DFT results

- Ni9O10 in P-1: r²SCAN+U ΔEf -1.14 eV/atom
- HfMgO3 in R3c: DFT-HSE06 ΔEf -3.27 eV/atom
- Al5Ba4ITe11 in I-4: HSEsol ΔEf -1.17 eV/atom
- Ba2NbO6Sm in Fm-3m: r²SCANh ΔEf -3.35 eV/atom
- Co16Si7Zr6 G phase: DFT-r2SCAN ΔEf -0.60 eV/atom
- AgO2Pd in P2/m: r²SCAN+rVV10 ΔEf -0.46 eV/atom
- As2CuKMn in I-4m2: DFT-r2SCAN ΔEf -0.45 eV/atom
- Ag7F9V2 in P1: DFT-r2SCAN ΔEf -1.81 eV/atom
- Ba2NiO6Ta in R-3m: DFT-r2SCAN ΔEf -2.75 eV/atom
- Mg3O7Ti2 in P-1: HSEsol ΔEf -3.07 eV/atom
- CdCs2H6Mg in P-3m1: PBE0 ΔEf -0.13 eV/atom
- La2O2S3Sn in Cmc21: DFT-r2SCAN ΔEf -2.37 eV/atom
- CoGa5Pu in P4/mmm: DFT-r2SCAN ΔEf -0.42 eV/atom
- Ti3Ni in Pm-3n, no spin: DFT-r2SCAN ΔEf -0.17 eV/atom
- wurtzite-derived Mg2N3Sb: r²SCANh ΔEf -0.53 eV/atom
- Br6NiV2 in P-31m: DFT-r2SCAN ΔEf -1.10 eV/atom